* amorphous In-Zn-O with In:Zn = 2:1, Zn atom (bonded to 5 O; 2.59 Å from the defect) at interstitial H (charge -1; as a hydroxyl; nearest metals Zn at 2.5 Å, Zn at 2.6 Å, In at 2.6 Å, In at 2.6 Å and In at 2.8 Å): LAK on r2SCAN geometries (remark: such values missed their lab check; a learned potential made the glass; it may ionize in a larger cell; metals trap two of the electrons, and in HSE06 such forms are almost never as stable as charge +1; includes a lasting rearrangement of the glass) ⁶⁷Zn C_Q -3.1 MHz
* low-density a-InGaZnO4 model with ρ = 5.24 g·cm⁻³, Zn atom (bonded to 3 O and 1 H; to 4 O without the defect; 1.75 Å from the defect) at interstitial H (charge -1; as H on metal; nearest metals Ga at 1.6 Å, Zn at 1.7 Å, In at 3.3 Å, Ga at 3.4 Å and In at 3.4 Å): LAK on r2SCAN geometries (remark: such values missed their lab check; a learned potential made the glass; usually not the lowest form at this charge) ⁶⁷Zn C_Q -20.7 MHz
* amorphous In-Ga-Zn-O (In:Ga:Zn = 2:2:1), Zn atom (bonded to 4 O; 3.74 Å from the defect) at interstitial H (charge -1; as a hydroxyl; nearest metals Zn at 2.5 Å, Ga at 2.5 Å, In at 2.8 Å, Zn at 2.8 Å and In at 3.0 Å): HSE06 on r2SCAN geometries (remark: such values missed their lab check; a learned potential made the glass; metals trap two of the electrons, and in HSE06 such forms are almost never as stable as charge +1) ⁶⁷Zn C_Q -17.1 MHz
* amorphous In-Ga-Zn-O (In:Ga:Zn = 3:1:2), Zn atom (neighbours O at 1.94, 1.98, 1.99 and 2.14 Å; nearest metal Zn at 2.78 Å; 3.58 Å from the defect) at an O vacancy (charge +2; the missing O was bonded to 1 In, 1 Ga and 2 Zn; nearest metals Ga at 1.9 Å, In at 2.4 Å, Zn at 2.4 Å, Zn at 2.9 Å and Zn at 3.0 Å): DFT-r2SCAN (remark: such values missed their lab check; a learned potential made the glass; includes a lasting rearrangement of the glass; the sign means little, as η is near 1) ⁶⁷Zn C_Q 24.1 MHz, η (EFG) 0.94
* amorphous Ga-Zn-O with Ga:Zn = 5:1, Zn atom (bonded to 5 O; 3.85 Å from the defect) at an O vacancy (charge +2; the missing O was bonded to 3 Ga; nearest metals Ga at 2.3 Å, Ga at 2.3 Å, Ga at 2.6 Å, Ga at 2.8 Å and Ga at 3.5 Å): DFT-r2SCAN (remark: such values missed their lab check; a learned potential made the glass) ⁶⁷Zn C_Q -14.2 MHz, η (EFG) 0.36
* amorphous Ga-Zn-O with Ga:Zn = 1:2, Zn atom (bonded to 4 O at 1.89 to 2.14 Å), defect-free, melt-quenched sample 1: LAK on r2SCAN geometries (remark: such values missed their lab check; a learned potential made the glass) ⁶⁷Zn C_Q 26.2 MHz
* amorphous In-Zn-O with In:Zn = 1:5, Zn atom (bonded to 4 O; to 5 O without the defect; 2.36 Å from the defect) at an O vacancy holding one H (charge -1; as H on metal; the missing O was bonded to 4 Zn; nearest metals Zn at 1.8 Å, Zn at 1.9 Å, Zn at 2.4 Å, Zn at 2.6 Å and Zn at 3.2 Å): DFT-r2SCAN (remark: such values missed their lab check; a learned potential made the glass; it may ionize in a larger cell; metals trap two of the electrons, and in HSE06 such forms are almost never as stable as charge +1) ⁶⁷Zn C_Q -17.7 MHz, η (EFG) 0.41
* amorphous In-Ga-Zn-O (In:Ga:Zn = 1:2:1), Zn atom (bonded to 4 O at 1.89 to 2.01 Å), defect-free, melt-quenched sample 2: LAK on r2SCAN geometries (remark: such values missed their lab check; a learned potential made the glass) ⁶⁷Zn C_Q 29.3 MHz
* amorphous In-Ga-Zn-O (In:Ga:Zn = 3:1:1), Zn atom (bonded to 4 O; 3.48 Å from the defect) at an O vacancy holding one H (charge +1; as H on metal; the missing O was bonded to 1 In and 3 Zn; nearest metals In at 2.0 Å, Zn at 2.1 Å, Zn at 2.2 Å, Zn at 2.7 Å and Zn at 3.2 Å): LAK on r2SCAN geometries (remark: such values missed their lab check; a learned potential made the glass) ⁶⁷Zn C_Q 42.6 MHz
* amorphous Ga-Zn oxide (Ga:Zn = 1:5), Zn atom (bonded to 4 O; 3.36 Å from the defect) at an O vacancy (charge 0; the missing O was bonded to 1 Ga and 2 Zn; nearest metals Ga at 1.6 Å, Zn at 1.6 Å, Zn at 1.7 Å, Zn at 3.2 Å and Ga at 3.3 Å): DFT-r2SCAN (remark: such values missed their lab check; a learned potential made the glass) ⁶⁷Zn C_Q -29.6 MHz, η (EFG) 0.54
* amorphous In-Zn-O with In:Zn = 1:3, Zn atom (neighbours O at 2.04, 2.04, 2.07 and 2.08 Å; H at 1.68 Å; nearest metal Zn at 2.72 Å; 1.68 Å from the defect) at interstitial H (charge -1; as H on metal; nearest metals Zn at 1.7 Å, Zn at 1.7 Å, Zn at 2.6 Å, In at 3.0 Å and Zn at 3.1 Å): LAK on r2SCAN geometries (remark: such values missed their lab check; a learned potential made the glass; usually not the lowest form at this charge; includes a lasting rearrangement of the glass) ⁶⁷Zn C_Q 18.5 MHz, η (EFG) 0.53
* amorphous In-Ga-Zn oxide (In:Ga:Zn = 1:3:2), Zn atom (bonded to 4 O at 1.93 to 2.05 Å) (the higher in coupling of 2 such), defect-free, quenched sample 2: r2SCAN with semicore states (remark: such values missed their lab check; a learned potential made the glass) ⁶⁷Zn C_Q 25.8 MHz
* amorphous In-Ga-Zn-O (In:Ga:Zn = 1:3:6), Zn atom (bonded to 5 O at 1.98 to 2.34 Å), defect-free, melt-quenched sample 2: r2SCAN with semicore states (remark: such values missed their lab check; a learned potential made the glass) ⁶⁷Zn C_Q -26.5 MHz
* amorphous In-Zn-O with In:Zn = 5:1, Zn atom (bonded to 5 O; 2.40 Å from the defect) at an O vacancy holding two H (charge +2; as one H on metal and a hydroxyl; the missing O was bonded to 4 In and 1 Zn; nearest metals Zn at 2.0 Å, In at 2.3 Å, In at 2.6 Å, In at 2.7 Å and In at 2.8 Å): HSE06 on r2SCAN geometries (remark: such values missed their lab check; a learned potential made the glass) ⁶⁷Zn C_Q 22.3 MHz
* amorphous In-Ga-Zn-O (In:Ga:Zn = 1:1:2), Zn atom (bonded to 4 O; 3.63 Å from the defect) at an O vacancy holding two H (charge +2; as one H on metal and a hydroxyl; the missing O was bonded to 1 In and 3 Zn; nearest metals Zn at 2.0 Å, Zn at 2.0 Å, In at 2.1 Å, Zn at 2.4 Å and Zn at 3.6 Å): HSE06 on r2SCAN geometries (remark: such values missed their lab check; a learned potential made the glass) ⁶⁷Zn C_Q -38.1 MHz
* amorphous In-Ga-Zn-O (In:Ga:Zn = 1:1:4), Zn atom (bonded to 3 O; to 4 O without the defect; 1.82 Å from the defect) at an O vacancy (charge 0; the missing O was bonded to 1 Ga and 2 Zn; nearest metals Zn at 1.5 Å, Ga at 1.6 Å, Zn at 1.8 Å, Zn at 3.4 Å and In at 3.6 Å): HSE06 on r2SCAN geometries (remark: such values missed their lab check; a learned potential made the glass) ⁶⁷Zn C_Q -13.8 MHz
* amorphous In-Ga-Zn-O (In:Ga:Zn = 2:1:1), Zn atom (bonded to 4 O; 3.36 Å from the defect) at interstitial H (charge -1; as H on metal; nearest metals Zn at 1.6 Å, Zn at 1.7 Å, In at 2.6 Å, Ga at 2.9 Å and Zn at 3.2 Å): DFT-r2SCAN (remark: such values missed their lab check; a learned potential made the glass; usually not the lowest form at this charge; includes a lasting rearrangement of the glass) ⁶⁷Zn C_Q 16.3 MHz, η (EFG) 0.22
* amorphous Ga-Zn-O with Ga:Zn = 1:1, Zn atom (neighbours O at 1.89, 1.95, 1.95 and 2.11 Å; nearest metal Zn at 2.81 Å; 2.24 Å from the defect) at an O vacancy (charge +2; the missing O was bonded to 1 Ga and 3 Zn; nearest metals Ga at 2.1 Å, Zn at 2.2 Å, Zn at 2.2 Å, Zn at 2.2 Å and Ga at 3.0 Å): LAK on r2SCAN geometries (remark: such values missed their lab check; a learned potential made the glass; includes a lasting rearrangement of the glass) ⁶⁷Zn C_Q 28.7 MHz, η (EFG) 0.44
* amorphous In-Ga-Zn-O (In:Ga:Zn = 2:1:3), Zn atom (bonded to 4 O; 3.55 Å from the defect) at an O vacancy holding one H (charge -1; as H on metal; the missing O was bonded to 1 In and 2 Zn; nearest metals Zn at 1.9 Å, Zn at 2.2 Å, In at 2.4 Å, In at 2.8 Å and Zn at 3.1 Å): LAK on r2SCAN geometries (remark: such values missed their lab check; a learned potential made the glass; it may ionize in a larger cell; metals trap two of the electrons, and in HSE06 such forms are almost never as stable as charge +1) ⁶⁷Zn C_Q 23.4 MHz
* amorphous In-Ga-Zn-O (In:Ga:Zn = 5:1:6), Zn atom (bonded to 4 O; 3.71 Å from the defect) at an O vacancy (charge +2; the missing O was bonded to 2 In and 2 Zn; nearest metals In at 2.5 Å, Zn at 2.6 Å, Zn at 2.6 Å, Zn at 2.6 Å and In at 2.7 Å): LAK on r2SCAN geometries (remark: such values missed their lab check; a learned potential made the glass) ⁶⁷Zn C_Q 14.7 MHz
* amorphous In-Zn-O with In:Zn = 1:2, Zn atom (bonded to 4 O at 1.93 to 1.95 Å), defect-free, melt-quenched sample 1: LAK on r2SCAN geometries (remark: such values missed their lab check; a learned potential made the glass; the sign means little, as η is near 1) ⁶⁷Zn C_Q 17.7 MHz
* amorphous Ga-Zn-O with Ga:Zn = 2:1, Zn atom (bonded to 4 O; 3.86 Å from the defect) at interstitial H (charge -1; as H on metal; nearest metals Ga at 1.6 Å, Ga at 2.1 Å, Ga at 2.9 Å, Zn at 3.1 Å and Zn at 3.2 Å): HSE06 on r2SCAN geometries (remark: such values missed their lab check; a learned potential made the glass; usually not the lowest form at this charge; includes a lasting rearrangement of the glass) ⁶⁷Zn C_Q -32.4 MHz
* amorphous In-Zn-O with In:Zn = 1:1, Zn atom (bonded to 4 O; 3.58 Å from the defect) at interstitial H (charge -1; as a hydroxyl; nearest metals Zn at 2.5 Å, In at 2.6 Å, In at 2.7 Å, Zn at 2.8 Å and In at 2.8 Å): DFT-r2SCAN (remark: such values missed their lab check; a learned potential made the glass; it may ionize in a larger cell; metals trap two of the electrons, and in HSE06 such forms are almost never as stable as charge +1; includes a lasting rearrangement of the glass) ⁶⁷Zn C_Q 26.0 MHz, η (EFG) 0.82
* amorphous In-Ga-Zn-O (In:Ga:Zn = 10:1:1), Zn atom (bonded to 4 O; 4.00 Å from the defect) at interstitial H (charge +1; as a hydroxyl; nearest metals In at 2.5 Å, In at 2.6 Å, In at 2.7 Å, In at 2.9 Å and In at 3.1 Å): LAK on r2SCAN geometries (remark: such values missed their lab check; a learned potential made the glass; includes a lasting rearrangement of the glass) ⁶⁷Zn C_Q 29.0 MHz
* amorphous In-Ga-Zn-O (In:Ga:Zn = 2:1:2), Zn atom (bonded to 4 O; 2.72 Å from the defect) at interstitial H (charge -1; as a hydroxyl; nearest metals Zn at 2.4 Å, In at 2.5 Å, Zn at 2.7 Å, Zn at 2.7 Å and In at 2.9 Å): DFT-r2SCAN (remark: such values missed their lab check; a learned potential made the glass; metals trap two of the electrons, and in HSE06 such forms are almost never as stable as charge +1; includes a lasting rearrangement of the glass) ⁶⁷Zn C_Q 13.5 MHz, η (EFG) 0.31
* amorphous In-Ga-Zn-O (In:Ga:Zn = 4:1:1), Zn atom (bonded to 4 O at 1.93 to 2.11 Å), defect-free, melt-quenched sample 4: HSE06 on r2SCAN geometries (remark: such values missed their lab check; a learned potential made the glass) ⁶⁷Zn C_Q -21.0 MHz